{"formula": "Er2AsCl2", "sg": "P-3m1", "xc": "r²SCAN+D4", "formation enthalpy [eV atom⁻¹]": -2.20}
{"formula": "Mg3In2S6", "sg": "P-3m1", "xc": "r2SCAN", "formation enthalpy [eV atom⁻¹]": -1.24}